{"compound": "amorphous organosilicate dielectric (SiCOH) averaging 0.67 methyl groups per silicon atom (simulated as Si₂₇C₁₈O₄₅H₅₄)", "system": "one triplet O2 molecule, at the migration bottleneck of one glass model, centred 1.87 Å from the nearest atom before gas insertion, tightest contact 2.54 Å from guest O to host H", "method": "transition-state theory on r²SCAN+rVV10", "remark": "not checked against measurements; the glass is a bond-switching model; the search can miss sites where the gas takes an electron or reacts; what the saddle joins is unconfirmed; uncertain by an order of magnitude or more; a real film may be far more permeable", "log10 permeability coefficient (mol m⁻¹ s⁻¹ Pa⁻¹) for that cell at 25 °C, dilute gas": -13.3, "log10 permeability coefficient (mol m⁻¹ s⁻¹ Pa⁻¹) for that cell at 200 °C, dilute gas": -13.5, "log10 permeability coefficient (mol m⁻¹ s⁻¹ Pa⁻¹) for that cell at 400 °C, dilute gas": -13.5}
{"compound": "Al₂SiO₅ in the amorphous state", "system": "one triplet O2 molecule", "method": "transition-state theory on rev-vdW-DF2 on r²SCAN+rVV10 geometries", "remark": "not checked against measurements; a learned potential made the glass; the search can miss sites where the gas takes an electron or reacts; uncertain by an order of magnitude or more; a real film may be far more permeable", "log10 P (P in mol m⁻¹ s⁻¹ Pa⁻¹, dilute gas, 25 °C, median of 5 cells)": -57.1, "log10 P (P in mol m⁻¹ s⁻¹ Pa⁻¹, dilute gas, 200 °C, median of 5 cells)": -41.7, "log10 P (P in mol m⁻¹ s⁻¹ Pa⁻¹, dilute gas, 400 °C, median of 5 cells)": -33.9, "log10 P (P in mol m⁻¹ s⁻¹ Pa⁻¹, dilute gas, 900 °C, median of 5 cells)": -25.9}
{"compound": "regular-density glassy SiO₂ (structure created by bond switching)", "system": "one Kr atom, bottleneck of one cell, ring = 8 Si + 8 O, d(bottleneck center–nearest atom) = 2.04 Å in the unperturbed host, guest–host d_min = 2.70 Å for Kr···O", "method": "transition-state theory on r²SCAN+rVV10", "remark": "this method missed its lab check on average over such films; the glass is a bond-switching model; uncertain by an order of magnitude or more; this model of silica is too open, and so too permeable", "log10 permeability coefficient (mol m⁻¹ s⁻¹ Pa⁻¹) for that cell at 25 °C, dilute gas": -42.9, "log10 permeability coefficient (mol m⁻¹ s⁻¹ Pa⁻¹) for that cell at 200 °C, dilute gas": -32.3, "log10 permeability coefficient (mol m⁻¹ s⁻¹ Pa⁻¹) for that cell at 400 °C, dilute gas": -26.9, "log10 permeability coefficient (mol m⁻¹ s⁻¹ Pa⁻¹) for that cell at 900 °C, dilute gas": -21.5}
{"compound": "non-crystalline silicon oxycarbide containing 9 atom % C but no H (simulation cell Si₄₂C₁₀O₆₄)", "system": "one Xe atom", "method": "transition-state theory on PBE0-D3(BJ) on r²SCAN+rVV10 geometries", "remark": "not checked against measurements; the glass is a bond-switching model; may hold only below about 10^3 Pa; uncertain by an order of magnitude or more; a real film may be far more permeable; in some cells the top is approximate, as no saddle converged", "log10 P (P in mol m⁻¹ s⁻¹ Pa⁻¹, dilute gas, 25 °C, median of 5 cells)": -46.7}
{"compound": "hydrogenated amorphous silicon nitride (SiN:H) with 20% H (modelled as Si44N62H26)", "system": "one H2O molecule, at one cell's bottleneck, in a ring of 9 Si and 9 N atoms, centred 1.4 Å from the nearest atom of the undisturbed glass, closest contact H to N 1.49 Å", "method": "transition-state theory on r²SCAN+rVV10", "remark": "not checked against measurements; the glass is a bond-switching model; may hold only below about 10^1 Pa; for the intact gas, which may also react with the glass; uncertain by an order of magnitude or more; a real film may be far more permeable", "log10 permeability coefficient (mol m⁻¹ s⁻¹ Pa⁻¹) for that cell at 25 °C, dilute gas": -33.0}
{"compound": "amorphous SiO2 with one OH group to six Si (modelled as Si36O75H6)", "system": "one CO2 molecule, at one cell's bottleneck, in a ring of 10 Si and 10 O atoms, centred 2.44 Å from the nearest atom of the undisturbed glass, closest contact C to O 2.59 Å", "method": "transition-state theory on r²SCAN+rVV10", "remark": "not checked against measurements; the glass is a bond-switching model; uncertain by an order of magnitude or more; a real film may be far more permeable", "log10 permeability coefficient (mol m⁻¹ s⁻¹ Pa⁻¹) for that cell at 200 °C, dilute gas": -18.4, "log10 permeability coefficient (mol m⁻¹ s⁻¹ Pa⁻¹) for that cell at 400 °C, dilute gas": -17.6}
{"compound": "hydrogenated amorphous carbon (a-C:H) with 36% H (modelled as C96H54)", "system": "one NH3 molecule, at one cell's bottleneck, in a ring of 26 C atoms, centred 1.48 Å from the nearest atom of the undisturbed glass, closest contact N to H 1.78 Å", "method": "transition-state theory on r²SCAN+rVV10", "remark": "not checked against measurements; the glass is a bond-switching model; for the intact gas, which may also react with the glass; uncertain by an order of magnitude or more; a real film may be far more permeable", "log10 permeability coefficient (mol m⁻¹ s⁻¹ Pa⁻¹) for that cell at 200 °C, dilute gas": -42.7, "log10 permeability coefficient (mol m⁻¹ s⁻¹ Pa⁻¹) for that cell at 400 °C, dilute gas": -34.8}
{"compound": "amorphous silicon oxyfluoride (SiOF) whose F atomic fraction is 7% (represented by Si₃₆F₈O₆₈)", "system": "one Kr atom", "method": "transition-state theory on rev-vdW-DF2 on r²SCAN+rVV10 geometries", "remark": "not checked against measurements; the glass is a bond-switching model; uncertain by an order of magnitude or more; a real film may be far more permeable", "log10 P (P in mol m⁻¹ s⁻¹ Pa⁻¹, dilute gas, 200 °C, median of 5 cells)": -25.2, "log10 P (P in mol m⁻¹ s⁻¹ Pa⁻¹, dilute gas, 400 °C, median of 5 cells)": -21.9, "log10 P (P in mol m⁻¹ s⁻¹ Pa⁻¹, dilute gas, 900 °C, median of 5 cells)": -18.6}
{"compound": "hydrogenated amorphous silicon carbonitride (SiCN:H) with 21% H (modelled as Si46N32C26H28)", "system": "one Xe atom", "method": "transition-state theory on r²SCAN on r²SCAN+rVV10 geometries", "remark": "not checked against measurements; the glass is a bond-switching model; uncertain by an order of magnitude or more; a real film may be far more permeable; in some cells counted from a lower form of the glass, or the gas only turns or shifts at the saddle", "log10 P (P in mol m⁻¹ s⁻¹ Pa⁻¹, dilute gas, 25 °C, median of 5 cells)": -97.7, "log10 P (P in mol m⁻¹ s⁻¹ Pa⁻¹, dilute gas, 200 °C, median of 5 cells)": -67.0, "log10 P (P in mol m⁻¹ s⁻¹ Pa⁻¹, dilute gas, 400 °C, median of 5 cells)": -51.4}
{"compound": "organosilicate glass (SiCOH) with CH2 as a quarter of its bridges (modelled as Si32C16O48H32)", "system": "one H2O molecule", "method": "transition-state theory on PBE0-D3(BJ) on r²SCAN+rVV10 geometries", "remark": "not checked against measurements; the glass is a bond-switching model; may hold only below about 10^4 Pa; uncertain by an order of magnitude or more; a real film may be far more permeable", "log10 P (P in mol m⁻¹ s⁻¹ Pa⁻¹, dilute gas, 25 °C, median of 5 cells)": -17.4}
{"compound": "amorphous SiCN:H with a hydrogen content of 39 at.% (simulation cell Si₃₆N₂₂C₂₈H₅₄)", "system": "one CO molecule", "method": "transition-state theory on PBE0-D3(BJ) on r²SCAN+rVV10 geometries", "remark": "not checked against measurements; the glass is a bond-switching model; for the intact gas, which may also react with the glass; uncertain by an order of magnitude or more; a real film may be far more permeable; in some cells the gas only turns or shifts at the saddle", "log10 P (P in mol m⁻¹ s⁻¹ Pa⁻¹, dilute gas, 25 °C, median of 5 cells)": -21.1, "log10 P (P in mol m⁻¹ s⁻¹ Pa⁻¹, dilute gas, 200 °C, median of 5 cells)": -18.9, "log10 P (P in mol m⁻¹ s⁻¹ Pa⁻¹, dilute gas, 400 °C, median of 5 cells)": -17.7}
{"compound": "hydrogenated amorphous silicon carbide (SiC:H) with 42% H (modelled as Si40C44H60)", "system": "one H2O molecule", "method": "transition-state theory on rev-vdW-DF2 on r²SCAN+rVV10 geometries", "remark": "not checked against measurements; the glass is a bond-switching model; uncertain by an order of magnitude or more; a real film may be far more permeable; in some cells a lower path may be missing, or what the saddle joins is unconfirmed, or the barrier is only a lower bound for its path", "log10 P (P in mol m⁻¹ s⁻¹ Pa⁻¹, dilute gas, 200 °C, median of 5 cells)": -27.8, "log10 P (P in mol m⁻¹ s⁻¹ Pa⁻¹, dilute gas, 400 °C, median of 5 cells)": -24.1}
{"compound": "amorphous Si2N2O", "system": "one H2O molecule", "method": "transition-state theory on rev-vdW-DF2 on r²SCAN+rVV10 geometries", "remark": "not checked against measurements; a learned potential made the glass; may hold only below about 10^2 Pa; for the intact gas, which may also react with the glass; uncertain by an order of magnitude or more; a real film may be far more permeable; in some cells the gas reacts beyond the saddle", "log10 P (P in mol m⁻¹ s⁻¹ Pa⁻¹, dilute gas, 25 °C, median of 5 cells)": -63.6}
{"compound": "Si₂₂C₂₂O₃₃H₆₆ supercell representing low-k OSG (SiCOH) with one terminal methyl per Si", "system": "one N2 molecule, at the migration bottleneck of one glass model, centred 1.55 Å from the nearest atom before gas insertion, tightest contact 2.46 Å from guest N to host H", "method": "transition-state theory on r²SCAN+rVV10", "remark": "not checked against measurements; the glass is a bond-switching model; what the saddle joins is unconfirmed; the top is approximate, as no saddle converged; uncertain by an order of magnitude or more; a real film may be far more permeable", "log10 permeability coefficient (mol m⁻¹ s⁻¹ Pa⁻¹) for that cell at 25 °C, dilute gas": -19.3, "log10 permeability coefficient (mol m⁻¹ s⁻¹ Pa⁻¹) for that cell at 200 °C, dilute gas": -17.5, "log10 permeability coefficient (mol m⁻¹ s⁻¹ Pa⁻¹) for that cell at 400 °C, dilute gas": -16.5}
{"compound": "InGaZnO₄ in the amorphous state", "system": "one H2O molecule, at the migration bottleneck of one glass model, centred 1.65 Å from the nearest atom before gas insertion, tightest contact 1.35 Å from guest H to host O", "method": "transition-state theory on r²SCAN+rVV10", "remark": "not checked against measurements; a learned potential made the glass; bonds of the glass change; for the intact gas, which may also react with the glass; the gas reacts beyond the saddle; uncertain by an order of magnitude or more; a real film may be far more permeable", "log10 permeability coefficient (mol m⁻¹ s⁻¹ Pa⁻¹) for that cell at 25 °C, dilute gas": -59.5, "log10 permeability coefficient (mol m⁻¹ s⁻¹ Pa⁻¹) for that cell at 200 °C, dilute gas": -43.5, "log10 permeability coefficient (mol m⁻¹ s⁻¹ Pa⁻¹) for that cell at 400 °C, dilute gas": -35.4}
{"compound": "amorphous SiBCN containing 8 atomic percent hydrogen (modeled as Si₂₈B₂₄N₅₄C₈H₁₀)", "system": "one HF molecule, at the migration bottleneck of one glass model, centred 2.05 Å from the nearest atom before gas insertion, tightest contact 2.08 Å from guest H to host N", "method": "transition-state theory on r²SCAN+rVV10", "remark": "not checked against measurements; the glass is a bond-switching model; for the intact gas, which may also react with the glass; the gas reacts beyond the saddle; uncertain by an order of magnitude or more; a real film may be far more permeable", "log10 permeability coefficient (mol m⁻¹ s⁻¹ Pa⁻¹) for that cell at 200 °C, dilute gas": -14.0, "log10 permeability coefficient (mol m⁻¹ s⁻¹ Pa⁻¹) for that cell at 400 °C, dilute gas": -14.1}